## Be-substituted Si3Ge (P-4m2, 2.08% of Si atoms replaced, dopant density 7.5×10²⁰ cm⁻³), long-range-ordered alloy, q = 0 dopant with periodic images, nearest neighbors 2 Si and 2 Ge, r2SCAN lattice of the undoped host, site point group mm2
r²SCAN results
remark: not checked against measurements; another form is close in energy, and other methods may prefer it
strain along the c axis if the cell were allowed to relax: -0.139 %
basal-plane strain upon cell relaxation: -0.198 %
fractional lattice constant change divided by dopant number density: -2.37 Å³
calculated ΔEg from dopant-induced strain only: -0.015 eV

## ZnO (P63mc) with Ge on 2.08% of the Zn sites (8.8×10²⁰ cm⁻³), periodic array of neutral dopants, at the undoped r2SCAN lattice, site symmetry 3m
r²SCAN results
remark: not checked against measurements
strain along the c axis if the cell were allowed to relax: 0.377 %
basal-plane strain upon cell relaxation: 0.124 %
fractional lattice constant change divided by dopant number density: 2.36 Å³
calculated ΔEg from dopant-induced strain only: -0.012 eV